Formula	Symmetry	Functional	Refractive index at 589 nm (at 30° from c)	Refractive index at 589 nm (along b)	Refractive index at 589 nm (at 20° from a)
C10H16FeN6O2	Cc	r²SCAN+rVV10 shifted to the HSE06 gap	1.79	1.98	2.01